Computed values

## Nb2RhZn (Pmmm)
r2SCAN results
width of hyperbolic range: 0.00 eV
mean interband ε2 from 800 to 2500 nm: 39

## La2MgAg3 (P-3m1)
r2SCAN results
width of hyperbolic range: 0.00 eV
mean interband ε2 from 800 to 2500 nm: 37

## CaNi2As2 (P4/nmm)
r2SCAN results
width of hyperbolic range: 0.00 eV
mean interband ε2 from 800 to 2500 nm: 34

## CaCu2In (Pmma)
r2SCAN results
width of hyperbolic range: 0.00 eV
mean interband ε2 from 800 to 2500 nm: 36

## Mg8Pt2Ag (Imm2)
r2SCAN results
width of hyperbolic range: 0.00 eV
mean interband ε2 from 800 to 2500 nm: 40

## Sc8Ag2Zn (C2/m)
r2SCAN results
width of hyperbolic range: 0.00 eV
mean interband ε2 from 800 to 2500 nm: 40

## YZnGa3 (C2)
r2SCAN results
width of hyperbolic range: 0.00 eV
mean interband ε2 from 800 to 2500 nm: 48

## CaSc2Pd3 (P4/mmm)
r2SCAN results
width of hyperbolic range: 0.00 eV
mean interband ε2 from 800 to 2500 nm: 24